TiW (R-3m, #166)
functional: PW91
remark: doubtful: it includes the strain energy of another functional's geometry
formation energy: 0.2 eV/atom

Sr2ScNbO6 (Amm2)
functional: MACE-MPA-0 (machine-learned potential)
formation energy: -3.2 eV/atom

Nb2N3 (P-3m1)
functional: DFT-PBEsol
formation energy: -1.0 eV/atom

PdCoSi (P-62m, #189)
functional: DFT (r2SCAN)
formation energy: -0.4 eV/atom

KLaTi2O6 (I-42m, #121)
functional: DFT (r2SCAN)
remark: doubtful: it includes the strain energy of another functional's geometry
formation energy: -3.4 eV/atom

SnPtTe4, freestanding sheet
functional: DFT-PBEsol
formation energy: -0.2 eV/atom

Cd5Ge3O8 (Cm, #8)
functional: vdW-DF-C09
remark: doubtful: it includes the strain energy of another functional's geometry
formation energy: -1.0 eV/atom

W4CoCu (R-3m)
functional: DFT-PBEsol
formation energy: 0.9 eV/atom

In5P2As3 (R3m, #160)
functional: DFT-PBEsol
remark: doubtful: it includes the strain energy of another functional's geometry
formation energy: -0.2 eV/atom

TaWTe4 (P-6m2, #187)
functional: SCAN
remark: doubtful: it includes the strain energy of another functional's geometry
formation energy: -0.1 eV/atom

Ga3AlPSb3 (Cm, #8)
functional: PET-MAD-S 1.6 (machine-learned potential)
formation energy: -0.3 eV/atom

SnGeS2 (R-3m, #166)
functional: DFT-PBE
formation energy: -0.3 eV/atom

In2Au2O3Se3 (C2, #5)
functional: DFT-PBE
formation energy: -0.5 eV/atom

Ba2HfTe4 (I4/mmm, #139)
functional: RPBE
formation energy: -1.4 eV/atom

CaCu5-type YCu5
functional: PET-OMAD-S (machine-learned potential)
formation energy: -0.2 eV/atom

Li2MnP2O7 (C2/c, #15)
functional: PBE+U
formation energy: -2.7 eV/atom

RuFe (R-3m, #166)
functional: DFT-PBEsol
remark: not the ground state; doubtful: it includes the strain energy of another functional's geometry
formation energy: 0.2 eV/atom

Sr2MgSn2O7 (P-421m, #113)
functional: SevenNet-0 (machine-learned potential)
formation energy: -2.2 eV/atom

W3GeSi5 (Cm)
functional: PET-OMAD-S (machine-learned potential)
formation energy: -0.4 eV/atom

Nb4P2O (P-6m2, #187)
functional: WC
formation energy: -1.0 eV/atom

FeCoS2 (R-3m, #166)
functional: DFT (LDA)
remark: doubtful: it includes the strain energy of another functional's geometry
formation energy: -0.3 eV/atom

Ag3In3GaSb (Pm)
functional: DFT-PBE
formation energy: 0.0 eV/atom

CuNb (Pm-3m, #221)
functional: DFT-PBEsol
formation energy: 0.2 eV/atom

Ba3O2Se (I4/mmm)
functional: DFT (LDA)
formation energy: -2.5 eV/atom

GaAl6PAs6 (Cm, #8)
functional: PET-MAD-S 1.6 (machine-learned potential)
formation energy: -0.6 eV/atom

Ga3P2As (Imm2, #44)
functional: DFT (r2SCAN)
formation energy: -0.5 eV/atom

In2Si2O7 (C2/m, #12)
functional: PW91
remark: doubtful: it includes the strain energy of another functional's geometry
formation energy: -2.2 eV/atom

W2Mo2SeTe7 (Pm, #6)
functional: MACE-MPA-0 (machine-learned potential)
remark: doubtful: it includes the strain energy of another functional's geometry
formation energy: -0.2 eV/atom

In2AsSb (Pmm2, #25)
functional: DFT-PBEsol
formation energy: -0.1 eV/atom

Cu2Al2S3Se (C2)
functional: DFT-PBEsol
formation energy: -0.8 eV/atom

WReS2Se2 (Pm, #6)
functional: TPSS
remark: doubtful: it includes the strain energy of another functional's geometry
formation energy: -0.4 eV/atom

Ce3Ga (Pm-3m, #221)
functional: SevenNet-l3i5 (machine-learned potential)
formation energy: -0.2 eV/atom